{"formula": "CdBiS2Br", "sg": "C2/m", "xc": "r2SCAN+rVV10", "density [g/cm³]": 6.24, "energy above competing phases [meV/atom]": -21, "cohesive energy [eV/atom]": 3.03}
{"formula": "FeMn2Sb2", "sg": "Ibam", "xc": "r²SCAN", "density [g/cm³]": 6.65, "energy above competing phases [meV/atom]": 102, "cohesive energy [eV/atom]": 3.33, "states at Fermi level [per eV per atom]": 0.27}
{"formula": "EuAu4Cd2", "sg": "I4/mmm", "xc": "r²SCAN", "density [g/cm³]": 13.36, "energy above competing phases [meV/atom]": -54, "cohesive energy [eV/atom]": 3.10, "states at Fermi level [per eV per atom]": 0.38}
{"formula": "SrSi2", "sg": "P-3m1", "case": "spin polarization neglected", "xc": "r²SCAN", "density [g/cm³]": 3.39, "cohesive energy [eV/atom]": 4.13, "states at Fermi level [per eV per atom]": 0.17, "measured": "SrSi2 (cubic, P4332): density = 3.35 g/cm³"}
{"formula": "Sm5CuPb3", "sg": "P63/mcm", "xc": "r²SCAN", "density [g/cm³]": 9.23, "energy above competing phases [meV/atom]": 22, "states at Fermi level [per eV per atom]": 0.90}
{"formula": "Ba2FeOsO6", "sg": "C2/m", "xc": "r2SCAN+U", "density [g/cm³]": 6.91}
{"formula": "Ruddlesden–Popper TiSmNaO4", "sg": "P4/nmm", "xc": "r²SCAN", "density [g/cm³]": 5.35, "energy above competing phases [meV/atom]": 8}
{"formula": "Ga4Pt9Mn6", "sg": "P4/mmm", "xc": "r²SCAN", "density [g/cm³]": 13.62, "cohesive energy [eV/atom]": 4.99, "states at Fermi level [per eV per atom]": 0.227}